MACE-MPA-0 (machine-learned potential) gives neutral interstitial H in N3 Y4 Zn1 in P6_3/mmc (48-atom supercell, elemental reference states) a defect formation energy of -0.27 eV.
MGGAC predicts that ordered Cs0.5Li0.5I in Immm (remark: doubtful) has a direction-averaged hole mass m_h (harmonic mean) of 1.101 m_e.
PBEsol gives the Br6 K2 V1 (1 1 0) surface in C2/m (11.7 Å thick layer) a magnetization M of 0.11 Bohr magnetons per atom.
PBEsol gives Co3 Ge1 Si1 in Cm an atomic volume of 11.8 Å³/atom.
SevenNet-l3i5 (machine-learned potential) gives a Sb dopant on a Cr site in C1 Cr2 La1 Si2 in P4/mmm (sublattice concentration 1/8) a substitution energy of 3.59 eV.
PBEsol predicts that the (100) surface of Ac4CoCl5 in Immm (4.0 Å film) has a surface energy per unit area of 0.54 J m-2.
PET-OMAD-S (machine-learned potential) gives Al1 Hf1 Rh1 in Pnma (remark: without LO-TO splitting) a highest phonon wavenumber at q = 0 (without LO–TO splitting) of 336 cm-1.
r²SCAN gives the Al1 Mo1 Ti2 (1 1 0) surface in P4/mmm (9.1 Å thick layer) a density of states within about 0.2 eV of the Fermi energy of 0.994 states/eV per atom.
BEEF-vdW predicts that Cs substituting for Ba in Ruddlesden-Popper Ba2ZrO4 in I4/mmm (1 in 10) (remark: doubtful) has a total magnetic moment per cell of 0.997 μB.
PET-OMAD-S (machine-learned potential) predicts that the Cu1 Ge2 Mg3 Sc3 (10-10) surface in P-62m (18.1 Å thick layer) has a surface energy per unit area of 1.30 J m-2.
MACE-MPA-0 (machine-learned potential) predicts that a Ge dopant on an Ag site in chalcopyrite silver gallium sulfide in I-42d (sublattice concentration 1/8) has a substitution energy of 1.12 eV.
r²SCAN gives Hf1 Ir1 Pd1 Sc1 in F-43m a density of states within about 0.4 eV of the Fermi energy of 0.601 states/eV per atom.
AM05 gives Ta4ReWMn2 in Pmm2 a heat of formation of -0.23 eV per atom.
mBEEF gives the Nb3 Si2 (1 0 1) surface in P4/mbm (10.8 Å thick layer) a work function Φ of 3.88 eV.
r²SCAN predicts that the (010) surface of KTlCdSnTe4 in I222 (12.6 Å film) has a surface energy per unit area of 0.18 J m-2.
HSE06 predicts that In3 Ir2 Sc3 in P-62m has a density of states within about 0.4 eV of the Fermi energy of 0.474 states/eV per atom.